## nitrogen substituting for oxygen together with added hydrogen near the amorphous SiO$_{2}$/amorphous InGaZnO$_{4}$ interface, 1.3 Å into the a-SiO$_{2}$ from interface 1
DFT (r2SCAN) results
remark: one site in one model; not checked against measurements
defect passivation energy, H$_{2}$ molecule reference, mid-gap Fermi level of amorphous InGaZnO$_{4}$ (negative = energy released): -2.56 eV

## Si vacancy with added 3 H near the interface of SiO2 on 4H-SiC(11-20), 2.3 Å deep in the 4H-SiC, measured from interface 1
DFT (r2SCAN) results
remark: one site in one model; the defect moves or rebonds away from this site; its rebonding leaves an atom further out short of a bond; not checked against measurements
reaction energy of defect passivation against molecular H$_{2}$, with the Fermi level half the band gap above the 4H-SiC valence band edge (positive if endothermic, negative if exothermic): -4.26 eV